r²SCAN+rVV10 gives GaSeCl (Pnnm, orthorhombic) a B0 of 23 GPa.